{"compound": "tetragonal Mn-Zn-Al compound Mn2ZnAl", "space_group": "#123", "system": "(110) surface, thickness t = 3.8 Å", "method": "PBE", "work function [eV]": 4.09}
{"compound": "monoclinic sodium zinc germanide Na6ZnGe2", "space_group": "#12", "system": "(010) surface, thickness t = 7.8 Å", "method": "vdW-DF", "work function [eV]": 2.51}